{"compound": "step RuH* + H* ⟶ H2* + Ru* on the Ru(0001) slab", "method": "harmonic transition-state theory on rev-vdW-DF2", "remark": "this method missed its lab check on barriers", "log10 k_fwd (s⁻¹ per site, unit coverages) at 200 °C": 7.9, "log10 k_fwd (s⁻¹ per site, unit coverages) at 300 °C": 9.1, "log10 k_fwd (s⁻¹ per site, unit coverages) at 400 °C": 9.9, "lg(k_rev/s⁻¹) at 300 °C, site-normalised, unit coverages": 12.7}
{"compound": "the reaction SiH2OCH3* → SiHOCH3* + H* on Si-terminated NbSi2(10-12)", "method": "harmonic transition-state theory on optB88-vdW//rev-vdW-DF2", "remark": "the same calculation in rev-vdW-DF2 missed its lab check on barriers; the surface itself rearranges", "log10 k_fwd (s⁻¹) at 200 °C": 10.0, "log10 k_fwd (s⁻¹) at 300 °C": 10.6, "log10 k_fwd (s⁻¹) at 400 °C": 11.0, "lg(k_rev/s⁻¹) at 300 °C, site-normalised, unit coverages": 7.9}
{"compound": "NH3_ads + Br_ads → NH2_ads + HBr_ads on the Si termination of hexagonal MoSi2(10-11)", "method": "harmonic transition-state theory on r2SCAN+rVV10//rev-vdW-DF2", "remark": "the same calculation in rev-vdW-DF2 missed its lab check on barriers; the surface itself rearranges", "log10 k_fwd (s⁻¹ per site, unit coverages) at 200 °C": -2.2, "log10 k_fwd (s⁻¹ per site, unit coverages) at 300 °C": 0.5, "log10 k_fwd (s⁻¹ per site, unit coverages) at 400 °C": 2.4}
{"compound": "reaction Ti(cyclo[CCHCHCHCH])(CH3)2(Cp)* → Ti(CH3)2(Cp)* + cyclo[CCHCHCHCH]* on N/Ti-terminated TiN(100)", "method": "harmonic transition-state theory on RPBE//rev-vdW-DF2", "remark": "only an estimate, as no saddle converged", "log10 k_fwd (s⁻¹) at 200 °C": 11.1, "log10 k_fwd (s⁻¹) at 300 °C": 11.6, "log10 k_fwd (s⁻¹) at 400 °C": 11.9}